We ran r²SCAN on MgSnAsSb in R3m, rhombohedral and found that its energy of formation is -0.32 eV/atom.